Q: What does transition-state theory on r2SCAN+rVV10 give for the reaction [C5H7O2]* + Mo(NMe2)4 → NMe2* + [C5H7O2]Mo(NMe2)3* (Mo(NMe2)4 = tetrakis(dimethylamido)molybdenum) at a full inhibitor layer of acetylacetone (enol) (bound by Hacac + OH* → C5H7O2* + H2O; 3.6 per nm²) on OH-terminated amorphous Al₂O₃ (7.2 OH nm⁻²) (1.11 nm² supercell, gas pressure 10 Pa) (remark: not checked against measurements; a higher saddle may lie on the way; from a constrained structure, not a true saddle; one patch of a glass that a learned potential made; the slab has a lower form; with estimated vibrations)?
A: The log10 of the prefactor of the reaction from the adsorbed state in s⁻¹ (250 °C) is 9.4 and the log10 of the rate constant of the reaction from the adsorbed state in s⁻¹ (250 °C) is -11.5.

Q: What does transition-state theory on r2SCAN+rVV10 give for the reaction [C5H7O2]* + MoCl5 → Cl* + [C5H7O2]MoCl4* at a full inhibitor layer of acetylacetone (enol) (bound by Hacac + OH* → C5H7O2* + H2O; 3.1 per nm²), less one molecule per cell, on OH-terminated amorphous Ta₂O₅ (4.7 OH nm⁻²) (1.27 nm² supercell, gas pressure 10 Pa) (remark: not checked against measurements; one patch of a glass that a learned potential made; the slab has a lower form; with estimated vibrations)?
A: The log10 of the prefactor of the reaction from the adsorbed state in s⁻¹ (400 °C) is 13.2 and the log10 of the rate constant of the reaction from the adsorbed state in s⁻¹ (400 °C) is 2.3.

Q: What does transition-state theory on r2SCAN+rVV10 give for the reaction aniline → C6H6N* + H* (by C-H scission) on clean (110) surface of molybdenum (1.12 nm² supercell, gas pressure 10 Pa) (remark: this method missed its lab check on sticking probabilities; with estimated vibrations)?
A: The log10 of the prefactor of the reaction from the adsorbed state in s⁻¹ (250 °C) is 13.4 and the log10 of the rate constant of the reaction from the adsorbed state in s⁻¹ (250 °C) is 5.7.

Task: estimate the transition-state theory on r2SCAN+rVV10 result for the reaction Mo(NtBu)2(NMe2)2 → Mo(NtBu)(NMe2)2* + NtBu* (Mo(NtBu)2(NMe2)2 = bis(tert-butylimido)bis(dimethylamido)molybdenum) at a full inhibitor layer of (dimethylamino)trimethylsilane (bound by SiMe3(NMe2) → SiC5H14N* + ½ H2; 2.0 per nm²) on clean (110) surface of tungsten (1.48 nm² supercell, gas pressure 10 Pa) (remark: not checked against measurements; from a constrained structure, not a true saddle; its electronic state is in doubt; the inhibitors move aside, over an unknown barrier; with estimated vibrations).
Answer: log10 of the prefactor of the reaction from the adsorbed state in s⁻¹ (250 °C) 9.2 and log10 of the rate constant of the reaction from the adsorbed state in s⁻¹ (250 °C) -42.8

Q: What does transition-state theory on r2SCAN+rVV10 give for the reaction O-H* + Si2H6 → O-SiH3* + SiH4 on OH-terminated amorphous SiO₂ (4.1 OH nm⁻²) (1.45 nm² supercell, gas pressure 10 Pa) (remark: this method missed its lab check on sticking probabilities; a higher saddle may lie on the way; an unconfirmed saddle; one patch of a glass that a learned potential made; the slab has a lower form; with estimated vibrations)?
A: The log10 of the prefactor of the reaction from the adsorbed state in s⁻¹ (250 °C) is 11.5 and the log10 of the rate constant of the reaction from the adsorbed state in s⁻¹ (250 °C) is -5.5.

Q: What does transition-state theory on r2SCAN+rVV10 give for the reaction Mo(MeCp)(CO)2(NO) → Mo(MeCp)(CO)(NO)* + CO* (Mo(MeCp)(CO)2(NO) = dicarbonyl(methylcyclopentadienyl)(nitrosyl)molybdenum) on clean TiN(100) (1.16 nm² supercell, gas pressure 10 Pa) (remark: this method missed its lab check on sticking probabilities; with estimated vibrations)?
A: The log10 of the prefactor of the reaction from the adsorbed state in s⁻¹ (250 °C) is 13.2 and the log10 of the rate constant of the reaction from the adsorbed state in s⁻¹ (250 °C) is 0.8.

Task: estimate the transition-state theory on r2SCAN+rVV10 result for the reaction RuO4 → RuO4* (in which the surface's Si-N bond parts) at a full inhibitor layer of benzotriazole (bound by benzotriazole + NH2* → C6H4N3* + NH3; 3.4 per nm²), less one molecule per cell, on amorphous Si₃N₄ surface with 4.3 NH₂ nm⁻² and 4.3 NH nm⁻² (1.16 nm² supercell, gas pressure 10 Pa) (remark: not checked against measurements; from a constrained structure, not a true saddle; its edge-sharing tetrahedra may be unusually reactive; one patch of a glass that a learned potential made; the slab has a lower form; with estimated vibrations).
Answer: log10 of the prefactor of the reaction from the adsorbed state in s⁻¹ (250 °C) 12.3 and log10 of the rate constant of the reaction from the adsorbed state in s⁻¹ (250 °C) -31.6

Q: What does transition-state theory on r2SCAN+rVV10 give for the reaction Ru(tmm)(CO)3 → Ru(CO)3* + tmm* (Ru(tmm)(CO)3 = tricarbonyl(trimethylenemethane)ruthenium) at a full inhibitor layer of 1-octanethiol (bound by OctSH → C8H17S* + ½ H2; 6.1 per nm²), less one molecule per cell, on clean (111) surface of copper (1.48 nm² supercell, gas pressure 10 Pa) (remark: not checked against measurements; from a constrained structure, not a true saddle; the inhibitors move aside, over an unknown barrier; with estimated vibrations)?
A: The log10 of the prefactor of the reaction from the adsorbed state in s⁻¹ (250 °C) is 13.3 and the log10 of the rate constant of the reaction from the adsorbed state in s⁻¹ (250 °C) is -18.4.

Task: estimate the transition-state theory on r2SCAN+rVV10 result for the reaction Hf(NMe2)4 → HfC8H24N4(H)* (in which the surface's O-H bond parts, with what it took from the surface in brackets; Hf(NMe2)4 = tetrakis(dimethylamido)hafnium) at a full inhibitor layer of pivalic acid (bound by tBuCOOH + OH* → C5H9O2* + H2O; 3.3 per nm²) on OH-terminated amorphous HfO₂ (6.7 OH nm⁻²) (1.19 nm² supercell, gas pressure 10 Pa) (remark: not checked against measurements; an unconfirmed saddle; one patch of a glass that a learned potential made; with estimated vibrations).
Answer: log10 of the prefactor of the reaction from the adsorbed state in s⁻¹ (250 °C) 9.9 and log10 of the rate constant of the reaction from the adsorbed state in s⁻¹ (250 °C) -6.1

Task: estimate the transition-state theory on r2SCAN+rVV10 result for the reaction Ru(chd)(CO)3 → C9H7O3Ru* + H* (by C-H scission; Ru(chd)(CO)3 = tricarbonyl(1,3-cyclohexadiene)ruthenium) at a full inhibitor layer of 3-hexyne (bound by hexyne → C6H9* + ½ H2; 3.2 per nm²), less one molecule per cell, on bare Ru(0001) (1.57 nm² cell, gas at 10 Pa) (remark: not checked against measurements; with estimated vibrations).
Answer: log10 of the prefactor of the reaction from the adsorbed state in s⁻¹ (250 °C) 10.2 and log10 of the rate constant of the reaction from the adsorbed state in s⁻¹ (250 °C) -0.6

Task: estimate the transition-state theory on r2SCAN+rVV10 result for the reaction Hf(NMe2)4 → Hf(NMe2)3* + NMe2* (Hf(NMe2)4 = tetrakis(dimethylamido)hafnium) at a full inhibitor layer of butylphosphonic acid (bound by BuPO3H2 → PC4H10O3* + H*; 3.8 per nm²) on bare TiSi₂(001) in the C54 phase (1.57 nm² supercell, gas pressure 10 Pa) (remark: not checked against measurements; from a constrained structure, not a true saddle; the slab has a lower form; the top may be a constrained point on the way into the layer; with estimated vibrations).
Answer: log10 of the prefactor of the reaction from the adsorbed state in s⁻¹ (250 °C) 8.1 and log10 of the rate constant of the reaction from the adsorbed state in s⁻¹ (250 °C) -10.7

Task: estimate the transition-state theory on r2SCAN+rVV10 result for the reaction Hf(NMe2)4 → Hf(NMe2)3* + NMe2* (Hf(NMe2)4 = tetrakis(dimethylamido)hafnium) at a full inhibitor layer of aniline (bound by aniline + OH* → C6H6N* + H2O; 4.2 per nm²) on Cu₂O(100) with 5.6 bridging OH/nm² (model of native copper oxide) (1.43 nm² supercell, gas pressure 10 Pa) (remark: not checked against measurements; from a constrained structure, not a true saddle; with estimated vibrations).
Answer: log10 of the prefactor of the reaction from the adsorbed state in s⁻¹ (250 °C) 9.9 and log10 of the rate constant of the reaction from the adsorbed state in s⁻¹ (250 °C) -38.4